Computed values

Compound	Symmetry	Functional	Remark	Result
AlAgSc	P-6m2	GGA-PBEsol	without LO-TO splitting	highest-frequency Γ mode without LO–TO splitting 303 cm^-1
Cd3In2GaP3Se3	Cm	r2SCAN+SOC	-	calculated bandgap energy 0.94 eV